NiHfS<sub>3</sub> (space group P3m1, No. 156) | r2SCAN+rVV10 | largest atomic moment: 1.24 μB | magnetisation: 0.00 T | size of the spin polarisation at Fermi level: 57 %
Ce<sub>2</sub>Co<sub>3</sub>P<sub>2</sub>N<sub>2</sub> (space group P4/nmm, No. 129) | r2SCAN+rVV10 (remark: the magnetic order is undecided) | largest atomic moment: 2.06 μB | magnetisation: 0.30 T | size of the spin polarisation at Fermi level: 28 %